Calculated properties

Compound, Space group, Case, Functional, Remark, Substitution energy [eV]
Ti4GaSiC2, P-6m2, "Cd substituting for Ga, 1 in 4", PBEsol, -, 1.13
OsBr4 (osmium(IV) bromide), Cmmm, "Fe at the Os position (Fe_Os), site fraction 1/6", SevenNet-l3i5 (machine-learned potential), doubtful: it includes the strain energy of another functional's geometry, -1.11
Sc3RhGa3Si2, P31m, "La at the Sc position (La_Sc), site fraction 1/9", r²SCAN, -, 0.96
TlMo2O2Cl7, P-1, "Sb substituting for Mo (5-fold site), 1 in 8", LDA, doubtful: it includes the strain energy of another functional's geometry, 4.73